Computed values

Crystal; Case; Theory; Distance from the Mn atom to its nearest neighbour, P (charge +1) [Å]; Displacement of the Mn atom from the lattice site (charge +1) [Å]; Distance from the Mn atom to its nearest neighbour, P (charge 0) [Å]; Displacement of the Mn atom from the lattice site (charge 0) [Å]; Distance from the Mn atom to its nearest neighbour, P (charge -1) [Å]; Displacement of the Mn atom from the lattice site (charge -1) [Å]
cubic boron monophosphide; Mn on the B site (Mn_B); DD-RSH-CAM; 2.24; 0.01; 2.22; 0.01; 2.21; 0.02